Calculations on monoclinic Sc<sub>4</sub>Te<sub>4</sub>Se in C2/m with Ziman's formula (on r2SCAN's electron-phonon coupling, with PBEsol's spin-orbit correction) yield a rise of the phonon-limited resistivity with temperature at 300 K in r2SCAN, with any correction for spin-orbit coupling of 0.356 % per K.
With G₀W₀@r2SCAN, with spin-orbit coupling where it matters, at 300 K, we obtain for tetragonal ZnSiSb<sub>2</sub> in I-42d (start: r²SCAN, carriers: holes) a density-of-states mass of the holes by G0W0 of 0.29 mₑ.
Calculations on tetragonal Mg<sub>3</sub>BeS<sub>4</sub> in I-42m (temperature: 300) with Boltzmann equation in PET-MAD, on a structure that the potential relaxed and DFT didn't yield a mean lattice thermal conductivity at 300 K by the Boltzmann equation in a learned potential of 27.28 W/(m K), a lattice thermal conductivity in its best direction at 300 K by the Boltzmann equation in a learned potential of 27.97 W/(m K), a lattice thermal conductivity in its worst direction at 300 K by the Boltzmann equation in a learned potential of 25.90 W/(m K), a ratio of the best direction's lattice thermal conductivity to the worst's at 300 K by the Boltzmann equation in a learned potential of 1.08, a mean lattice thermal conductivity with one isotope of each element at 300 K by the Boltzmann equation in a learned potential of 28.49 W/(m K) and a mean width of the phonons, as a share of their frequency, at 300 K by the Boltzmann equation in a learned potential of 0.52 %.
With r2SCAN, quasi-harmonic to first order, we obtain for β-HfB<sub>2</sub>O<sub>5</sub> a mean linear thermal expansion at 300 K by r2SCAN of 4.4 10⁻⁶/K, a mean linear thermal expansion from 300 to 1000 K by r2SCAN of 6.1 10⁻⁶/K, a mean Grüneisen parameter at 300 K by r2SCAN of 1.13 and a thermal pressure coefficient at 300 K by r2SCAN of 3.03 MPa/K.
Calculations on orthorhombic LaYSn<sub>2</sub>O<sub>7</sub> in Imma with r2SCAN meta-GGA yield a bulk modulus of 179 GPa.
With r2SCAN meta-GGA, we obtain for the (001) tetragonal LiCaCuSiS<sub>4</sub> surface in I-4 (same facet, different termination) (remark: may be polar) a surface energy of 0.79 J/m2.
With Boltzmann equation in the hybrid HSE06, we obtain for famatinite In<sub>0.25</sub>Ga<sub>0.75</sub>As a share of the lattice thermal conductivity that is tunnelling between modes at 300 K by the Boltzmann equation in HSE06 of 0.63 %, a ratio of the best direction's lattice thermal conductivity to the worst's at 300 K by the Boltzmann equation in HSE06 of 1.07, a lattice thermal conductivity in its worst direction at 300 K by the Boltzmann equation in HSE06 of 21.97 W/(m K), a mean width of the phonons, as a share of their frequency, at 300 K by the Boltzmann equation in HSE06 of 0.60 % and a mean lattice thermal conductivity in HSE06 at 300 K of 23.0 W/(m K).
With Boltzmann equation in r2SCAN+U, we obtain for tetragonal MgNiO<sub>2</sub> in I4<sub>1</sub>/amd (temperature: 300) a mean width of the phonons, as a share of their frequency, at 300 K by the Boltzmann equation in r2SCAN+U of 1.02 % and a share of the lattice thermal conductivity that is tunnelling between modes at 300 K by the Boltzmann equation in r2SCAN+U of 1.26 %.